First-principles data

Zr8In2C3N3 (P-3m1), neutral In vacancy, 48-atom cell, from the pure elements
functional: MS-PBEl
remark: doubtful: it includes the strain energy of another functional's geometry
formation energy: 2.96 eV

KH (Fm-3m), neutral K interstitial, 32-atom cell, H-rich
functional: MACE-MPA-0 (machine-learned potential)
formation energy: 1.91 eV

HfVS₂Se₂, point defect Va(V)[0] in a sheet, 36-site supercell, all Δμ = 0 relative to the elemental phases
functional: DFT-PBEsol
formation energy: 3.96 eV

orthorhombic Ga₈P₇As (No. 42), point defect As(Ga)[0] (site 4 of 4), 32-site supercell, all Δμ = 0 relative to the elemental phases
functional: PET-OMAD-S (machine-learned potential)
formation energy: 2.08 eV

orthorhombic Ba₂Au₃Cu (No. 69), point defect Cu(Au)[0] (site 1 of 2), 36-site supercell, all Δμ = 0 relative to the elemental phases
functional: MACE-MPA-0 (machine-learned potential)
formation energy: 1.10 eV

rhombohedral Ti₂In₂N (No. 166), point defect In(Ti)[0], 35-site supercell, all Δμ = 0 relative to the elemental phases
functional: DFT-PBEsol
formation energy: 3.49 eV

Ca2PtZn3Ga4 (P-4m2), neutral Ga-on-Ca antisite, 30-atom cell, from the pure elements
functional: PET-OMat-S (machine-learned potential)
formation energy: 2.35 eV

tetragonal Mg₃ZrIr₄ (No. 123), point defect Vac(Mg)[0] (site 3 of 3), 32-site supercell, all Δμ = 0 relative to the elemental phases
functional: MACE-MPA-0 (machine-learned potential)
formation energy: 3.02 eV